DFT results

(001)-oriented orthorhombic Mn1 O8 Sb2 Sn1 surface [Cmmm, No. 65], SbO2-terminated, with SnO2 beneath by r2SCAN => WF 5.95 eV
α-quartz silicon dioxide, sulfur atom occupying an oxygen lattice site adjacent to a nitrogen atom occupying an oxygen lattice site by HSE06 => spin magnetic moment in the +1 charge state 0 μB, spin magnetic moment in the 0 charge state 1 μB, spin magnetic moment in the -1 charge state 0 μB
(101)-oriented tetragonal F11 Rh2 Sr1 surface [I4/mcm, No. 140], F-terminated, with F beneath, from the bulk band edges by HSE06 => ionization energy 8.70 eV
(100)-oriented CsCl-type YbPd surface, Yb-terminated, with Pd beneath and, on the other side, Pd-terminated, with Yb beneath by r2SCAN => mean E_surf 1.52 J m⁻², mean direction-averaged surface stress (tensile positive) -0.1 N/m
CaFe2O4-type BaLa2O4, barium on the lanthanum site, site 4c at 0.08 0.25 0.39 by HSE06 (remark: further charges may be stable) => (+/-) charge transition level above the VBM 0.61 eV, (+/-) charge transition level below the CBM 3.94 eV
tetragonal Ba1 La2 S5 Zn1 [I4/mcm, No. 140], zirconium atom occupying a lanthanum lattice site by r2SCAN with HSE06 band edges (remark: further charges may be stable) => number of unpaired electrons (q = +1) 0.00, number of unpaired electrons (q = 0) 1
(001)-oriented tetragonal copper zinc tin sulfide surface [I-42m, No. 121], terminated by half a plane of Cu, with 2 S beneath, from the bulk band edges by HSE06 => ionization energy 5.41 eV [experiment: Cu2ZnSnS4 (I-4): ionisation energy 5.28 eV (single crystal, XPS)]
(10-10)-oriented hexagonal Nb3 S6 Ti1 surface [P6322, No. 182], terminated by half a plane of Nb2S4, with TiNb2S4 beneath by r2SCAN => displacement of surface niobium atoms away from the middle of the slab -0.39 Å